DFT results

DFT (LDA) run on chalcopyrite MgGeP₂, biaxial ε∥ = +2%, (100) plane finished: strain-induced change in total energy = 4.956 meV/atom, ⟨σ∥⟩ (tension positive) = 1.837 GPa
PET-MAD-S 1.6+D3(BJ) (machine-learned potential) run on Ca₃MgPBiI₂ (Pm) finished: bulk modulus = 31 GPa
DFT-HSE06 run on Zr₃Ti₃Ge₂Sb (P6̄2m) finished: calculated E_gap = 0.0 eV
DFT-HSE06 run on FrKCl2 (R-3m) finished: calculated E_gap = 5.8 eV